## 4H-SiC, boron-on-carbon substitution next to a silicon-on-carbon antisite, 4H polytype, charge 0, spin 1/2, on the quasi-cubic site of C and the quasi-cubic site of C, about C1 symmetry, nucleus: Si with 3 C at 1.88 to 1.89 Å and 1 B at 1.98 Å, 1.98 Å from the atom with the most spin
DD-PBE0 on HSE06 geometries results
remark: the isotropic part lacks core polarization
Si-29 contact hyperfine constant: -74.2 MHz
A_dip(²⁹Si) (A∥ = A_iso + 2A_dip): -15.1 MHz

## diamond cubic Si (Fd-3m), Ge on Si's site next to S on Si's site, charge +1, spin 1/2, about C3v symmetry, nucleus: Si with 1 S at 2.34 Å and 3 Si at 2.34 to 2.37 Å, 4.19 Å from the atom with the most spin, mean of 3 alike
HSE06 results
remark: the isotropic part lacks core polarization
Si-29 contact hyperfine constant: -2.09 MHz
A_dip(²⁹Si) (A∥ = A_iso + 2A_dip): -3.78 MHz